SrI2 (Pbca), (010) surface | r2SCAN meta-GGA | surface energy σ 0.21 J m-2
SrRu4Sb12 (Im-3), (110) surface | r2SCAN meta-GGA | surface energy σ 0.98 J m-2